Within DFT (r2SCAN), a neutral V vacancy in Nb7V in I4/mmm (32-atom cell, V-rich) is found to have a ΔE_f of 2.7 eV. The point defect Al_{Ru}^× in Hf2RuAl3 in R-3m (24-atom supercell, referenced to the pure elements) was studied in DFT (LDA) (remark: doubtful: it includes the strain energy of another functional's geometry), where its ΔE_f equals 0.5 eV.